DFT results

r2SCAN+rVV10//rev-vdW-DF2 run on the reaction RuCp2(g) + 20 O3(g) → Ru(s) + 10 CO2(g) + 5 H2(g) + 20 O2(g) (remark: this method missed its lab check, putting depositions too far uphill) finished: reaction energy without zero-point or thermal corrections = -75.89 eV, Gibbs free energy change at 200 °C for gaseous reactants and products each at 1 bar = -85.56 eV, Gibbs free energy change at 300 °C for gaseous reactants and products each at 1 bar = -87.49 eV, Gibbs free energy change at 400 °C for gaseous reactants and products each at 1 bar = -89.38 eV
r2SCAN+rVV10//rev-vdW-DF2 run on reaction MoCp(CO)2(NO)(g) + 2/3 CH3CH2OH(g) → Mo(s) + 5/6 CpH(g) + 1/6 CH2CHCCH(g) + 2/3 CH3CHO(g) + 3/2 CO2(g) + 2/3 HCN(g) + 1/6 N2(g) (remark: this method missed its lab check, putting depositions too far uphill) finished: reaction energy without zero-point or thermal corrections = 0.36 eV, Gibbs free energy change at 200 °C for gaseous reactants and products each at 1 bar = -1.36 eV, Gibbs free energy change at 300 °C for gaseous reactants and products each at 1 bar = -1.69 eV, Gibbs free energy change at 400 °C for gaseous reactants and products each at 1 bar = -2.01 eV